crystal, symmetry, case, method, remark, result
Ru(0001) covered with two pseudomorphic monolayers of Ag, -, -, r2SCAN+rVV10, the added element's arrangement is assumed, "first moment of the d-projected DOS of top-layer Ag, relative to the Fermi level -4.66 eV"
amorphous Ta2O5, -, "reaction Ta-O + H2O → Ta-OH + H-O of one molecule with one Ta-O bond, at one 2.07 Å bond picked as typical, with the attacked Ta bonded to 6 O, and the leaving O to 3 Ta at angles of 106° and 106° to the bond", rev-vdW-DF2 on r2SCAN+rVV10 geometries, not checked against measurements; a learned potential made the glass; other bonds change too; the search is unsure in glasses with a metal, pre-reactive complex energy relative to the separated reactants (free molecule and empty glass) 0.27 eV
amorphous Al₂O₃ surface bearing 7.2 OH groups per nm², -, "reaction [C6H5N]H* + Mo(NMe2)4 → [C6H5N]Mo(NMe2)3* + HNMe2 (Mo(NMe2)4 = tetrakis(dimethylamido)molybdenum) at a full inhibitor layer of aniline (bound by aniline + OH* → C6H6N* + H2O; 4.5 per nm²), less one molecule per cell,, cell footprint 1.11 nm², gas pressure set to 10 Pa", transition-state theory on r2SCAN+rVV10, not checked against measurements; an unconfirmed saddle; its electronic state is in doubt; one patch of a glass that a learned potential made; the slab has a lower form; with estimated vibrations, "Arrhenius activation energy of the reaction from the adsorbed state at 250 °C 2.32 eV; log10 of the pre-exponential factor for the reaction from the adsorbed state in s⁻¹ at 250 °C 9.4; lg(k/s⁻¹) for the reaction starting from the adsorbed state, 250 °C -12.9; common logarithm of the rate coefficient for the reverse process (per second) at 250 °C 9.0; log10 of the fraction of impinging molecules that react at 250 °C -26.0"
bare Mo(110), -, "reaction Mo(NMe2)4 → Mo(NMe2)3* + NMe2* (Mo(NMe2)4 = tetrakis(dimethylamido)molybdenum) at a full inhibitor layer of aniline (bound by aniline → C6H6N* + ½ H2; 2.6 per nm²), less one molecule per cell,, 1.54 nm² cell, gas at 10 Pa", transition-state theory on r2SCAN+rVV10, not checked against measurements; an unconfirmed saddle; its electronic state is in doubt; with estimated vibrations, "log10 of the pre-exponential factor for the reaction from the adsorbed state in s⁻¹ at 250 °C 9.4; lg(k/s⁻¹) for the reaction starting from the adsorbed state, 250 °C 0.2"
the gas-phase ligand exchange Nb(CH3O)5 + Al(CH3)3 → Nb(CH3O)4(CH3) + Al(CH3O)(CH3)2, -, -, collision-limit rate theory on PW6B95-D3(BJ)//ωB97X-D3(BJ), "not checked against measurements; no saddle was found, and the real rate may be far lower; the pair may be trapped as a complex", log10 of an upper bound on the high-pressure-limit rate coefficient in cm³ molecule⁻¹ s⁻¹ at 100 °C -9.5; log10 of an upper bound on the high-pressure-limit rate coefficient in cm³ molecule⁻¹ s⁻¹ at 200 °C -9.5; log10 of an upper bound on the high-pressure-limit rate coefficient in cm³ molecule⁻¹ s⁻¹ at 300 °C -9.4; log10 of an upper bound on the high-pressure-limit rate coefficient in cm³ molecule⁻¹ s⁻¹ at 400 °C -9.4
(1̄01) twin boundary in monoclinic ZrO₂, -, -, GGA-PBEsol, not checked against measurements, work of separation 2.13 J m⁻²
"aqueous conversion of [Cu(C5H7NO4)(H2O)]⁻ (distorted T-shaped, singlet, ligand bound by 1 amine N and 1 carboxyl O) to [Cu(C5H7NO4)(H2O)3]⁻ (tetrahedral, singlet, ligand bound by 1 amine N)", -, "balanced by liquid water; ligand, in any protonation state: L-glutamate", r2SCAN-D4/SMD//B3LYP-D4 with no outer waters, not checked against measurements, ΔG° at 25 °C 20.3 kJ/mol
bare W(110), -, "reaction HfCp(OMe)3 → Hf(C5H5)(OMe)2* + OMe* (HfCp(OMe)3 = (cyclopentadienyl)trimethoxohafnium) at a full inhibitor layer of bis(dimethylamino)dimethylsilane (bound by SiMe2(NMe2)2 → SiC4H12N* + C2H6N*; 1.3 per nm²), 1.48 nm² cell, gas at 10 Pa", transition-state theory on r2SCAN+rVV10, "not checked against measurements; a spectator ligand has slipped on or left its metal; an unconfirmed saddle; the inhibitors move aside, over an unknown barrier; with estimated vibrations", "log10 of the pre-exponential factor for the reaction from the adsorbed state in s⁻¹ at 250 °C 8.2; lg(k/s⁻¹) for the reaction starting from the adsorbed state, 250 °C -10.2"
"SiH3(NMe2) adsorbed on bare TiN(111), ending in Ti", -, "coverage 1.08 per nm², reacted: split into SiC2H6N (on Ti) and 3 × H (on Ti), 2 Si-H and 1 C-H bonds opened", rev-vdW-DF2, the same calculation in r2SCAN+rVV10 missed its lab check; other products may be lower, reactive adsorption energy relative to the gas-phase molecule (negative = exothermic) -6.42 eV
gaseous GeMe3(NEtMe), -, name: (ethylmethylamino)trimethylgermane, ωB97X-D3(BJ), -, maximum C-Ge-N angle 112 deg
substitutional Cl on the O site in amorphous In-Ga-O (In:Ga = 1:1), -, "Fermi level at Ec, μ referenced to ½E[Cl₂] and ½E[O₂]", HSE06 (relaxed in HSE06), a learned potential made the glass; not checked against measurements, site-to-site variation (standard deviation) of ΔHf for the defect with charge +1 0.25 eV
polar orthorhombic (Pca21) Hf0.5Zr0.5O2 with Y on 6.25% of the cation sites and compensating vacancies on 1.56% of the O sites, -, "(001) film at 0% biaxial strain, one quasi-random Hf15Zr15Y2O63 cell, lowest unconstrained path found for polarization reversal in 32 formula units", GGA-PBEsol, not checked against measurements; the path passes a structure below both polar states, energy barrier for polarization reversal 31.1 meV per formula unit
"stepped Si(001)-2x1:Cl surface, SB steps, rebonded edge structure", -, "reaction GeH4(g) + Cl* → GeH3* + HCl(g) (exchange with a surface group; the two bonds swap partners) at a surface Si atom that is rebonded to a step, periodic surface cell, 4.73 nm²", transition-state theory on RPBE//r2SCAN+rVV10, not checked against measurements, "log10 of the number of barrier crossings per second per free site from the gas at 1 Torr, 400 °C -14.5; log10 of the number of barrier crossings per second per free site from the gas at 1 Torr, 600 °C -10.3; log10 of the number of barrier crossings per second per free site from the gas at 1 Torr, 800 °C -7.7; log10 of the number of barrier crossings per second per free site from the gas at 1 Torr, 1000 °C -5.8"
ligand-exchange pathway from MoCl₅ + SiH₂I₂ to MoCl₄I + SiH₂ClI in the gas phase, -, -, ωB97M-V//ωB97X-D3(BJ), not checked against measurements, "Δ‡H at 298 K (doublet PES, referenced to separated reactants) 61.6 kJ/mol"
amorphous SiO₂ (low density), -, "one Cl2 molecule, energetically preferred site in one glass model, centered 3.52 Å from the nearest atom of the unperturbed network, closest approach Cl–O at 2.91 Å, guest at rest", r2SCAN+rVV10, the glass is a bond-switching model, "largest harmonic wavenumber of the guest species with the host immobilized 530 cm^-1; 2nd largest harmonic wavenumber of the guest species with the host immobilized 90 cm^-1; ω_harm of the guest (3rd highest mode, fixed host) 80 cm^-1; ω_harm of the guest (4th highest mode, fixed host) 60 cm^-1; ω_harm of the guest (5th highest mode, fixed host) 40 cm^-1; ω_harm of the guest (6th highest mode, fixed host) 30 cm^-1"
isolated neutral Kr–Ba diatomic system, -, "energies in the center-of-mass system, collision at zero impact parameter, lowest state found", scalar-relativistic Hartree-Fock, not checked against measurements, r_min(E = 1 eV) 2.868 Å; r_min(E = 3 eV) 2.456 Å; r_min(E = 10 eV) 2.049 Å; r_min(E = 30 eV) 1.684 Å; r_min(E = 100 eV) 1.293 Å; r_min(E = 300 eV) 0.972 Å
the asymmetric 67° grain boundary (-4 7 -1)/(1 -6 13) in C11b MoSi2, -, -, GGA-PBEsol, not checked against measurements, grain boundary energy (γgb) 2.18 J m⁻²
2H-AlN, -, "silicon interstitial (Siᵢ), optimal growth conditions for doping, Si at 0 eV on a chemical-potential scale where the pure element is 0", r2SCAN with HSE06 band edges, a lower state may be missing; not checked against measurements, "formation energy (charge +1, Fermi level at VBM) 6.40 eV; formation energy (charge 0, Fermi level at VBM) 9.82 eV; formation energy (charge -1, Fermi level at VBM) 13.86 eV; formation energy (charge -2, Fermi level at VBM) 18.64 eV; formation energy (charge -3, Fermi level at VBM) 25.00 eV"
clean monoclinic WO₃(001), -, "ordered monolayer of the carboxylic acid C12H24O3 (R-COOH → RCOO* + H*, R = 11-hydroxyundecyl, H* on a surface anion), 3.69 molecules per square nanometre, with 2 in the computational cell", rev-vdW-DF2, "this kind of calculation missed its lab check; such tilts were far too large; protons moved, so the layer isn't quite the equation's product", tail tilt ⟨θ⟩ from the surface normal 49 deg
amorphous HfO₂ with 6.7 OH groups per square nanometer, -, "reaction O-H* + Hf(NMe2)4 → O-Hf(NMe2)3* + HNMe2 (first ligand exchange), periodic surface cell, 1.19 nm²", r2SCAN+rVV10, this method missed its lab check on barriers; a barrierless path may exist; a lower path may exist; one patch of a glass that a learned potential made, "activation barrier relative to the adsorbed state 0.38 eV; transition-state energy relative to the separated reactants -1.81 eV; reverse activation barrier measured from the adsorbed final state 1.36 eV; overall activation energy, largest rise from any state to a later one, with desorption included 1.08 eV"
"near-interfacial V_O in an amorphous Al₂O₃/InGaZn₄O₇ bilayer, both layers amorphous", -, "distance to interface 2 = 0.2 Å, in a-InGaZn₄O₇, nearest neighbors 1 × Al, 1 × In, 1 × Zn", TASK, one site in one model; shallow levels aren't counted; a lower structure may be missing, energetically favored charge state with the Fermi level at the top of the valence band of amorphous InGaZn₄O₇ 2 e; equilibrium charge state at EF = EC in a-InGaZn₄O₇ 0.00 e
TiSi₂, Cmcm, "silicon-site phosphorus (P_Si), Si 4c site with nearest-neighbor Si at 2.51 Å", PBEsol + defect scattering theory, not checked against measurements, orientationally averaged specific residual resistivity (dilute limit) 3.37 μΩ cm per at.%
first transition state in the aqueous cleavage of the Si-N bond of Si(NH2)2-NH in the ring Si(NH2)2NH(SiH2NH) (a cluster model of silicon nitride) by HF with H3O⁺, -, "3 further explicit waters, etchant at 1 mol/L, its parts already together, associative path; at this point: Si-F forms and H transfer", B3LYP-D4/C-PCM, -, Si(central)–N(leaving) bond length 1.745 Å; magnitude of the imaginary wavenumber 163 cm^-1; Si-F distance (forming bond) 2.428 Å; entering group–reaction centre–leaving group angle 82 deg
InF3(01-12), -, "reaction In* + 3 F* + 2 Sn(acac)2(g) → In vacancy + InF(acac)2(g) + 2 SnF(acac)(g) at a top In atom (originally bonded to 6 F), 1.17 nm² cell", HSE06-D3(BJ)//r2SCAN+rVV10, r2SCAN+rVV10 missed its lab check on which materials etch, overall reaction energy per atom removed 3.10 eV
dissociation of adsorbed P2 into 2 P adatoms on the Al-terminated RuAl(100) surface, -, -, optB88-vdW//rev-vdW-DF2, the same calculation in rev-vdW-DF2 missed its lab check, transition-state energy relative to the adsorbed reactant 0.18 eV
Si–C bond cleavage in the SiC or SiCO cluster model Si(OH)₃-CH₂SiH₃ by F⁻ in aqueous solution, -, "3 additional explicit water molecules, 1 M etchant, associative mechanism", B3LYP-D4/C-PCM, this method missed its lab check, "Gibbs free energy rise ΔG (25 °C, between the two barrier-defining points of ωB97M-V) 160.4 kJ/mol"
low-density amorphous InGaZnO₄ (5.24 g/cm³), -, "In atom (neighbours O at 2.05, 2.17, 2.18, 2.20, 2.32 and 2.60 Å; nearest metal Zn at 3.13 Å; 4.5 Å from the defect) at an O vacancy (charge +1; the missing O was bonded to 2 Ga and 1 Zn; nearest metals Ga at 1.8 Å, Ga at 1.8 Å, Zn at 2.2 Å, Ga at 3.2 Å and In at 3.4 Å)", r²SCAN, not checked against measurements; a learned potential made the glass; this method's Ga and In couplings were 30 to 70% too small in two measured radicals; the isotropic part lacks core polarization; this form is never the stable one in HSE06, isotropic hyperfine interaction with the indium-115 nucleus 97.0 MHz; smallest-magnitude eigenvalue of the In-115 hyperfine matrix 94.0 MHz; middle eigenvalue of the In-115 hyperfine matrix (ordered by magnitude) 94.0 MHz; largest-magnitude principal value of the ¹¹⁵In hyperfine tensor 101 MHz
bcc Mo(110) / Si-terminated fluorite NiSi2(111) junction, -, "bottom-up sequence, lattice matching 15:8 (surface cells), largest strain 1.7%, in-plane rotation of close-packed rows 5° per successive crystal", r²SCAN, an idealized interface, "Bader charge transfer per unit area, bottom Mo (positive when this Mo donates electrons) 2.1 e/nm²; upper-NiSi₂ net Bader charge per unit area -2.1 e/nm²"
bulk polar orthorhombic (Pca21) Hf0.5Zr0.5O2, -, -, one-shot HSE06 on r2SCAN+rVV10 orbitals and geometries, not checked against measurements, energy with respect to the bulk monoclinic (P21/c) phase 66.1 meV per cation
the aqueous cleavage of the Si-O bond of Si(NHSiH3)2(OH)-OSiH3 (a cluster model of silicon oxynitride) by water, -, "3 further explicit waters, in pure water, associative path", ωB97M-V/SMD//B3LYP-D4, "this method missed its lab check; in ωB97M-V/SMD it lies below a neighboring minimum, so is no barrier from that side", ΔG(separated reactants → TS1) for Si-O formation with 2 H transfers at 25 °C 84.3 kJ/mol; ΔG(separated reactants → TS2) for Si–O bond cleavage with transfer of hydrogen at 25 °C 83.7 kJ/mol
isolated Au adatom on an unsupported GaTe monolayer, -, -, HSE, -, stable charge state at midgap Fermi level 0.00 e; highest accessible stable charge state q 1 e; smallest stable q (signed) -1 e
amorphous SiC:H with a hydrogen content of 42 at.% (simulation cell Si₄₀C₄₄H₆₀), -, "reaction Si-H + NH3 → Si-NH2 + H2 of one molecule with one Si-H bond, r(Si–H) = 1.5 Å, one bond selected for low ETS, attacked Si CN = 1 (H) + 3 (C), leaving H CN = 1 (Si)", r2SCAN+rVV10, this method missed its lab check on reaction energies; the glass is a bond-switching model, "ΔrG at 25 °C and gas partial pressures of 1 bar each, with the by-product released as a gas -0.43 eV; ΔrG at 400 °C and gas partial pressures of 1 bar each, with the by-product released as a gas -0.34 eV; ΔrG at 900 °C and gas partial pressures of 1 bar each, with the by-product released as a gas -0.28 eV"